{"compound": "triclinic BaAsP2", "space_group": "P-1, No. 2", "method": "B3PW91", "excess enthalpy over a mechanical mixture of C2/m BaP3 and C2/m BaAs3 [meV per atom]": 12.47}
{"compound": "trigonal ZrTi2SnS8", "space_group": "P3m1, No. 156", "system": "substitutional arsenic on the sulfur site (site 2 of 8), 1 out of 24", "method": "r²SCAN+D3(BJ)", "cell length a [Å]": 3.549, "c [Å]": 23.16, "average bond length at the dopant site (3 nearest neighbors) [Å]": 2.678, "change in average atomic volume [%]": -1.030}